Simulation summary

compound & space group & system & functional & remark & total energy with respect to the P-31m configuration with 67% unlike-atom pairs [meV atom⁻¹] \\
\hline
O6Sn2Ti & P-31m, no. 162 & P-31m order with 33% unlike pairs & vdW-DF-cx & doubtful: it includes the strain energy of another functional's geometry & -56.32 \\
Ca2PbCl6 & P-31m & P-31m order with 33% unlike pairs & rev-vdW-DF2 & - & 3.606 \\
S6TiZr2 & P-31m, no. 162 & P-31m order with 33% unlike pairs & optB88-vdW & doubtful: it includes the strain energy of another functional's geometry & 3.811 \\